Computed values

GGA-PBEsol run on Mg4SO3 (space group Pm-3m) finished: average ε∞ = 3.923, directionally averaged long-wavelength refractive index = 1.981, optical birefringence (extraordinary minus ordinary) = 0.000
GGA-PBEsol run on Pb₂MgMoO₆ (lead magnesium molybdenum oxide) (space group I4/m) finished: average ε∞ = 7.372, directionally averaged long-wavelength refractive index = 2.715
r²SCAN run on K4ZnP2 (space group R-3m) finished: average ε∞ = 4.262
GGA-PBE run on KLaTi₂O₆ (potassium lanthanum titanium oxide) (space group I4̄2m) finished: average ε∞ = 6.659
r²SCAN run on Sc₂AlIn₃N₆ (scandium aluminum indium nitride) (space group Cm) finished: average ε∞ = 6.223, directionally averaged long-wavelength refractive index = 2.494
GGA-PBE run on Zr2TiSiO8 (space group I-4m2) finished: average ε∞ = 4.696, directionally averaged long-wavelength refractive index = 2.167, optical birefringence (extraordinary minus ordinary) = 0.148
GGA-PBE run on NbCu₃Se₃S (space group R3m) finished: average ε∞ = 7.105, directionally averaged long-wavelength refractive index = 2.666
GGA-PBEsol run on InAlO₃ (indium aluminum oxide) (space group R3̄c) finished: average ε∞ = 4.537, directionally averaged long-wavelength refractive index = 2.130, optical birefringence (extraordinary minus ordinary) = -0.031
GGA-PBEsol run on titanium orthosilicate (TiSiO₄) (space group F4̄3m) finished: average ε∞ = 2.598, directionally averaged long-wavelength refractive index = 1.612, optical birefringence (extraordinary minus ordinary) = 0.000
GGA-PBE run on vacancy-ordered double perovskite cesium tellurium bromide finished: average ε∞ = 3.618, directionally averaged long-wavelength refractive index = 1.902, optical birefringence (extraordinary minus ordinary) = 0.000
GGA-PBEsol run on ZnAlGaSe4 (space group I-4) finished: average ε∞ = 7.249, directionally averaged long-wavelength refractive index = 2.692
GGA-PBEsol run on NaReO4 (space group I41/a) (remark: doubtful: the run may have ended in a false, metastable or unconverged electronic or spin state) finished: average ε∞ = 3.742